{"formula": "bare Al(111) substrate", "case": "ordered monolayer of the amine C8H19N (R-NH2 → RNH2*, R = octyl), packing density 4.84 molecules/nm², 1 per supercell", "xc": "rev-vdW-DF2", "remark": "this kind of calculation missed its lab check; such tilts were far too large", "tilt of the tails from the surface normal [degrees]": 31}
{"formula": "adsorbate-free TiN(100)", "case": "ordered monolayer of the alkyne C12H5F17 (R-C≡CH → RCC* + ½ H2, R = 1H,1H,2H,2H-perfluorodecyl), packing density 2.8 molecules/nm², 1 per supercell", "xc": "rev-vdW-DF2", "remark": "this kind of calculation missed its lab check; such tilts were far too large", "tilt of the tails from the surface normal [degrees]": 46}
{"formula": "bare rutile GeO2(110)", "case": "ordered monolayer of the carboxylic acid C9H18O2 (R-COOH → RCOO* + H*, R = octyl, H* on a surface anion), packing density 2.8 molecules/nm², 1 per supercell", "xc": "rev-vdW-DF2", "remark": "this kind of calculation missed its lab check; sensitive to the slab's thickness; such tilts were far too large", "tilt of the tails from the surface normal [degrees]": 63}
{"formula": "bare Ta(110) substrate", "case": "ordered monolayer of the amine C12H27N (R-NH2 → RNH2*, R = dodecyl), packing density 4.35 molecules/nm², 1 per supercell", "xc": "rev-vdW-DF2", "remark": "this kind of calculation missed its lab check; such tilts were far too large", "tilt of the tails from the surface normal [degrees]": 35}
{"formula": "bare Ir(111) substrate", "case": "ordered monolayer of the phosphonic acid C18H39O3P (R-PO(OH)2 → RPO3* + H2, R = octadecyl), packing density 3.93 molecules/nm², 1 per supercell", "xc": "rev-vdW-DF2", "remark": "this kind of calculation missed its lab check; such tilts were far too large", "tilt of the tails from the surface normal [degrees]": 46}
{"formula": "bare Ti(0001)", "case": "ordered monolayer of the phosphonic acid C10H6F17O3P (R-PO(OH)2 → RPO3H* + ½ H2, R = 1H,1H,2H,2H-perfluorodecyl), 3.37 molecules per nm², 1 per cell", "xc": "rev-vdW-DF2", "remark": "this kind of calculation missed its lab check; r2SCAN+rVV10's magnetism here may be an artefact; such tilts were far too large; a packing with broken molecules is lower, so the layer may not last; without spin, though the layer may be magnetic", "tilt of the tails from the surface normal [degrees]": 34}
{"formula": "bare Ag(111)", "case": "ordered monolayer of the carboxylic acid C11H5F17O2 (R-COOH → RCOO* + ½ H2, R = 1H,1H,2H,2H-perfluorodecyl), 2.32 molecules per nm², 1 per cell", "xc": "rev-vdW-DF2", "remark": "this kind of calculation missed its lab check; such tilts were far too large", "tilt of the tails from the surface normal [degrees]": 55}
{"formula": "bare Re(0001) substrate", "case": "ordered monolayer of the thiol C12H26S (R-SH → RS* + ½ H2, R = dodecyl), packing density 5.08 molecules/nm², 1 per supercell", "xc": "rev-vdW-DF2", "remark": "this kind of calculation missed its lab check; such tilts were far too large", "tilt of the tails from the surface normal [degrees]": 26}
{"formula": "bare Co(0001) substrate", "case": "ordered monolayer of the alcohol C12H26O (R-OH → RO* + ½ H2, R = dodecyl), packing density 4.76 molecules/nm², 1 per supercell", "xc": "rev-vdW-DF2", "remark": "this kind of calculation missed its lab check; such tilts were far too large", "tilt of the tails from the surface normal [degrees]": 36}
{"formula": "bare Ni(111) substrate", "case": "ordered monolayer of the phosphonic acid C12H11O3P (R-PO(OH)2 → RPO3H* + ½ H2, R = biphenyl-4-yl), packing density 3.21 molecules/nm², 1 per supercell", "xc": "rev-vdW-DF2", "remark": "this kind of calculation missed its lab check; such tilts were far too large", "tilt of the tails from the surface normal [degrees]": 46}